Calculated properties

formula  case  method  remark  initial-state ΔBE(In 1s) vs. the In mean in the defect-free film [eV]  initial-state In 1s core-level shift (CLS) from the same atom's binding energy in the pristine structure [eV]
a-InGaZnO₄ model prepared by cooling at 3 K/ps  In atom (bonded to 6 O; 3.79 Å from the defect) at an O vacancy (charge 0; the missing O was bonded to 2 Ga and 1 Zn; nearest metals Zn at 1.4 Å, Ga at 1.6 Å, Ga at 2.6 Å, Ga at 3.2 Å and Zn at 3.5 Å)  DFT (r2SCAN)  not checked against measurements; a learned potential made the glass; with the core hole its sign may differ  -0.51  -0.26